DFT results

| compound | space group | system | method | remark | result |
|---|---|---|---|---|---|
| barium hafnium arsenide (BaHfAs2) | R-3m, no. 166 | - | LDA | doubtful: it includes the strain energy of another functional's geometry | formation energy -1.1 eV per atom |
| rhombohedral nickel carbide | - | substitutional rhenium on the nickel site (Re_{Ni}), 1 in 24 | PBEsol | - | substitution energy 0.8 eV |